- Ti3Ni3SiGe2 (#189): PBE density of states at the Fermi level 0.650 states/eV per atom
- L12 FeNi3 (Pm-3m), +0.5% uniaxial strain along [001]: WC density of states at the Fermi level 0.757 states/eV per atom, spin polarisation near the Fermi level -60.56 %, maximum local spin moment 2.843 Bohr magnetons [lab value: unstrained FeNi3 (Pm-3m): ordered moment = 3 μB (for Fe, ordered alloy, approximate value, neutron scattering)]
- WTiCN (#164), (0001)-plane biaxial strain: +0.75%: WC density of states at the Fermi level 0.683 states/eV per atom
- HfFeSe (#216), [111] axis strained by +2.4%, remaining dimensions unchanged: rSCAN density of states at the Fermi level 0.054 states/eV per atom
- ordered TiSi0.5Ge0.5 (#47), at 5 GPa: PBEsol (remark: doubtful) density of states at the Fermi level 0.510 states/eV per atom
- AuCdPb8 (C222): r2SCAN+rVV10 density of states at the Fermi level 0.347 states/eV per atom
- FeMoPSb (P3m1): PBEsol density of states at the Fermi level 0.979 states/eV per atom, average band velocity magnitude at EF 2.154 10⁵ m/s, spin polarisation near the Fermi level -52.94 %, maximum local spin moment 1.024 Bohr magnetons
- ordered TiSe0.5Te1.5 (#156), at the lattice parameters of Mo2SeTe3: LDA (VWN) density of states at the Fermi level 0.832 states/eV per atom